First-principles data

1. Sc₅Al₃ (space group No. 12), substitutional gallium impurity at the aluminum site (GaAl) (next to 12 Sc), on 1 of 12 sublattice sites: PET-OMat-S (machine-learned potential) substitution energy -0.2 eV
2. SnC (space group R-3m), Li substituting for Sn, 1 in 14: PBEsol substitution energy -0.5 eV
3. B2 TiRu (space group No. 221), substitutional hafnium impurity at the ruthenium site (HfRu), on 1 of 16 sublattice sites: SevenNet-l3i5 (machine-learned potential) substitution energy 2.1 eV
4. B20 CoSi (space group P213), Fe substituting for Si, 1 in 16: SOGGA substitution energy 2.2 eV
5. wurtzite gallium phosphide (space group No. 186), substitutional nickel impurity at the gallium site (NiGa), on 1 of 18 sublattice sites: SCAN+rVV10 (remark: doubtful: it includes the strain energy of another functional's geometry) substitution energy 1.6 eV
6. Y₂CS (space group No. 166), substitutional silicon impurity at the carbon site (SiC), on 1 of 7 sublattice sites: LDA (remark: doubtful: it includes the strain energy of another functional's geometry) substitution energy 0.5 eV
7. FePt₅ (space group No. 189), substitutional manganese impurity at the iron site (MnFe), on 1 of 6 sublattice sites: PBEsol substitution energy -0.3 eV
8. RhCu3 (space group I4/mmm), Li substituting for Cu (site 1 of 2), 1 in 24: r²SCAN substitution energy -0.3 eV
9. Ga₄NAs₃ (space group No. 38), substitutional silicon impurity at the gallium site (SiGa) (next to 2 N), on 1 of 16 sublattice sites: PET-MAD-S 1.6 (machine-learned potential) substitution energy -0.2 eV
10. Na₂ThF₆ (space group No. 150), substitutional chlorine impurity at the fluorine site (ClF) (3-fold site), on 1 of 18 sublattice sites: HSE06 substitution energy 2.4 eV
11. Cd₂In₃AlO₈ (space group No. 166), substitutional lead impurity at the indium site (PbIn), on 1 of 6 sublattice sites: HSE06 (remark: doubtful: it includes the strain energy of another functional's geometry) substitution energy 3.0 eV
12. LaRhAl5 (space group P4/mmm), Hg substituting for Al (3-fold site), 1 in 20: HSE06 (remark: doubtful) substitution energy 0.8 eV
13. In₃AlP₄ (space group No. 121), substitutional gallium impurity at the indium site (GaIn) (site 1 of 2), on 1 of 12 sublattice sites: HSE06 (remark: doubtful: it includes the strain energy of another functional's geometry) substitution energy -0.3 eV
14. D024 ZrPt3 (space group P63/mmc), Ta substituting for Zr (site 2 of 2), 1 in 8: WC (remark: doubtful: it includes the strain energy of another functional's geometry) substitution energy 1.8 eV
15. NiAs-type aluminum phosphide, substitutional antimony impurity at the phosphorus site (SbP), on 1 of 18 sublattice sites: PET-MAD-S 1.6 (machine-learned potential) substitution energy 1.4 eV
16. Ge₂SeTe (space group No. 160), substitutional arsenic impurity at the tellurium site (AsTe), on 1 of 7 sublattice sites: r²SCAN substitution energy 0.5 eV